First-principles data

compound; symmetry; system; method; magnetic moment of the titanium atom in the minimum-energy configuration [μB]; defect-induced volume change upon relaxation, lowest-energy state [Å^3]; shortest Ti–Zr interatomic distance in the most stable configuration [Å]
Zr; P63/mmc; Ti migration by the vacancy mechanism, on Zr's site, paired with a vacancy of Zr; r²SCAN; 0.0; -16.3; 3.11